Calculated properties

the reaction CH3OH* → CH2OH* + H* on Ir(111) precovered with 9.7 O per nm², 1.03 nm² cell; r2SCAN+rVV10//rev-vdW-DF2 (remark: the same calculation in rev-vdW-DF2 missed its lab check on clean surfaces' barriers; the barrier may be too high, as the path starts above the reactants' lowest state; the layer rearranges into a higher form than its reference, and a lower one may exist; the search may have missed a lower arrangement of the layer); energy of the transition state relative to the gas-phase reactant 0.55 eV; energy of the transition state less that on the clean surface, both relative to the gas 0.70 eV
O abstraction from N2O* forming N2* and O* on Mo(110) functionalized with 2.3 acac per nm², 1.75 nm² cell, acac: acetylacetonate; rev-vdW-DF2 (remark: this method missed its lab check on clean surfaces' barriers; the layer has a lower arrangement that the search missed; the layer rearranges into a higher form than its reference, and a lower one may exist); energy of the transition state relative to the gas-phase reactant -2.80 eV
reaction Ru(C2H5)Cp(CO)2* → RuCp(CO)2* + C2H5* on Ru(10-15) precovered with 8.9 O per nm², 1.69 nm² surface supercell; optB88-vdW//rev-vdW-DF2 (remark: the same calculation in rev-vdW-DF2 missed its lab check on clean surfaces' barriers; the layer has a lower arrangement that the search missed; the program warned about an electronic state; the layer rearranges into a higher form than its reference, and a lower one may exist; the search may have missed a lower arrangement of the layer); energy of the transition state relative to the gas-phase reactant -0.92 eV
dissociation of adsorbed N2H4 into 2 adsorbed NH2 on Rh(211) at an acac precoverage of 1.7 nm⁻², 1.78 nm² cell, acac: acetylacetonate; rev-vdW-DF2 (remark: this method missed its lab check on clean surfaces' barriers; any barrier to entering the layer is left out); energy of the transition state relative to the gas-phase reactant -1.36 eV